First-principles data

compound	symmetry	case	functional	remark	result
aqueous conversion of [Cr(C10H12N2O8)]⁻ (distorted octahedral, quartet, ligand bound by 2 amine N and 4 carboxyl O) to [Cr(C10H12N2O8)(H2O)]⁻ (octahedral, quartet, ligand bound by 2 amine N and 3 carboxyl O)	-	balanced by liquid water; ligand, in any protonation state: ethylenediaminetetraacetate	ωB97M-V/SMD//B3LYP-D4 with no outer waters	not checked against measurements	ΔG⦵ at 25 °C 25.4 kJ/mol
amorphous In-Ga-Zn oxide (In:Ga:Zn = 1:4:1)	-	Ga atom (neighbours O at 1.87, 1.87, 1.91 and 2.01 Å; H at 1.80 Å; nearest metal In at 2.95 Å; 1.8 Å from the defect) at interstitial H (charge -1; as H on metal; nearest metals Ga at 1.8 Å, In at 1.9 Å, Ga at 2.8 Å, Ga at 3.0 Å and Zn at 3.2 Å)	HSE06 ΔSCF on r2SCAN geometries	not checked against measurements; a learned potential made the glass; usually not the lowest form at this charge; without the cell's charged background, about 0.2 eV higher per unit of positive charge	EB(Ga 2p) − ⟨EB(Ga 2p, defect-free film)⟩ -0.17 eV
reaction HfCp2(NH)Cl* → HfCp2Cl* + NH* on Hf/N-terminated HfN(100)	-	-	r2SCAN+rVV10//rev-vdW-DF2	the same calculation in rev-vdW-DF2 missed its lab check; a lower path, on which other bonds change too, may exist; the barrier may be too low, as DFT didn't follow the whole path; the barrier may be far too high, as the path may not begin at the reactant's lowest pose	Ea from the adsorbed reactant 2.03 eV
polar orthorhombic (Pca21) Hf0.25Zr0.75O2 with Al on 6.25% of the cation sites and compensating vacancies on 1.56% of the O sites	-	stress-free, one quasi-random Zr23Hf7Al2O63 cell, single domain, axis 1 the long one and 3 along the polarization as counted from fluorite	PBEsol	not checked against measurements	elastic stiffness coefficient c44 (Voigt notation) 63 GPa; elastic stiffness coefficient c55 (Voigt notation) 47 GPa; elastic stiffness coefficient c66 (Voigt notation) 92 GPa
α-cristobalite SiO2(101) with a surface NH2 density of 4.9 nm⁻²	-	etch step (*O)SiF3 + HCl(g) → *OH + SiClF3(g) (HCl breaking the last Si-O back bond; once the site has reacted with 2 HF), computational cell spanning 1.63 nm² in the surface plane	rev-vdW-DF2//r2SCAN+rVV10	r2SCAN+rVV10 missed its lab check on barriers; a higher saddle may lie on the way; a proton is already shared or passed in the adsorbed state; the surface is metastable, as it has a lower form	activation energy from the adsorbed state 1.73 eV
wurtzite AlN	P63mc	Ti_Al, charge -1, spin 1, about C3v symmetry, nucleus: Al with 4 N at 1.83 to 1.90 Å, 3.15 Å from the atom with the most spin, mean of 6 alike	HSE06	-	quadrupole coupling constant CQ(²⁷Al) -4.28 MHz; asymmetry parameter η 0.54; Voronoi spin population of the atom 0.009 electrons; spin-up minus spin-down s occupation in the atom's PAW sphere 0.002 electrons; atomic p spin population ρp (PAW sphere) 0.002 electrons; atomic d spin population ρd (PAW sphere) 0.001 electrons
CoSi	P213	free-standing 0.66 nm thick (100) film, 12 atomic layers, both surfaces ending in Co/Si, truncated 0.87 Å above the next Co/Si layer, ordered top-side Cl adsorbate layer, 5.2 × 10¹⁴ atoms/cm²	r²SCAN	this method missed its lab check on elements' work functions; magnetic here, unlike the bulk, perhaps spuriously	work function Φ averaged over both faces 4.71 eV
amorphous mixed oxide of indium, gallium and zinc in the atomic proportions 2:1:1	-	O atom (neighbours Zn at 1.90 Å (which has 3 O), In at 2.11 Å (6 O), In at 2.16 Å (3 O); 2.75 Å from the defect) at an O vacancy with one H 2.3 Å away (charge -1; as H on metal; the missing O was bonded to 1 In, 1 Ga and 1 Zn; the metals nearest to the vacant site are Ga at 1.6 Å, In at 1.8 Å, Zn at 2.6 Å, Zn at 2.9 Å and Ga at 3.4 Å)	LAK on r2SCAN geometries	such values missed their lab check; a learned potential made the glass; metals trap two of the electrons, and in HSE06 such forms are almost never as stable as charge +1	NQCC C_Q for ¹⁷O 4.28 MHz; electric field gradient asymmetry parameter 0.50